Compound & Space group & System & Functional & Remark & Result \\
\hline
aluminum fluoride (AlF3) & - & struck Al lattice atom, α-AlF3 structure, bonded to 6 F, 176-atom supercell at 0 K, recoil about 3° from [10-10] and 40° from the nearest bond direction, passing 1.1 Å from the F atom 1.4 Å ahead & r2SCAN molecular dynamics & not checked against measurements; a lower window of damage may have been missed & threshold displacement energy (for any lasting damage) 77.5 eV \\
SiC & P63mc & struck C lattice atom, 4H polytype, PKA on one of the inequivalent sites with 4 Si nearest neighbors, 192-atom supercell at 0 K, recoil along [0.45 0.55 -1 0.12], 26° from the direction to a bonded neighbor, impact parameter 0.8 Å with the C atom 3.0 Å ahead & r2SCAN molecular dynamics & not checked against measurements & threshold displacement energy (for any lasting damage) 49.1 eV \\
GaSb & F-43m & recoiling Ga atom, bonded to 4 Sb, 144-atom cell at 0 K, kicked along [-1 -0.72 0.65], 11° from pointing at a bonded neighbour, on a line that passes 0.5 Å from the Sb atom 2.6 Å ahead & r2SCAN molecular dynamics & not checked against measurements; the pseudopotentials are a few % off in the closest collision & threshold displacement energy (for any lasting damage) 15.0 eV; threshold displacement energy (for a Frenkel pair, not necessarily of the struck atom) 15.0 eV \\
BN & F-43m & struck B lattice atom, primary knock-on atom with 4 bonds to nitrogen, 0 K simulation cell of 184 atoms, launched roughly 3° off [110] and 38° from head-on toward a bonded neighbor, launch line passing 0.1 Å from the boron atom 2.5 Å ahead & r2SCAN molecular dynamics & not checked against measurements; the damage lies in a narrow window, as a stronger kick left none & threshold displacement energy (for any lasting damage) 26.0 eV; threshold displacement energy (for a Frenkel pair, not necessarily of the struck atom) 26.0 eV \\